Computed values

| formula | system | method | remark | result |
|---|---|---|---|---|
| a free-standing (-111) film of 5 cation layers cut from monoclinic (P21/c) ZrO2 | bare | r2SCAN+rVV10 | not checked against measurements | cation-plane spacing d(1–2), numbered from the outermost plane, mean of top and bottom 3.176 Å; cation-plane spacing d(2–3), numbered from the outermost plane, mean of top and bottom 3.166 Å |
| free-standing HfO₂ slab (parent phase: tetragonal P42/nmc, orientation: (110), cation layers: 6) | indexed on a 3.6 × 3.6 × 5.2 Å cell, with 2 H2O taken up on each face per 26 Å² cell | r2SCAN+rVV10 | not checked against measurements; it may have no barrier to the lower form; only metastable | cation-plane spacing d(1–2), numbered from the outermost plane, mean of top and bottom 2.520 Å; cation-plane spacing d(2–3), numbered from the outermost plane, mean of top and bottom 2.514 Å; cation-plane spacing d(3–4), numbered from the outermost plane, mean of top and bottom 2.523 Å |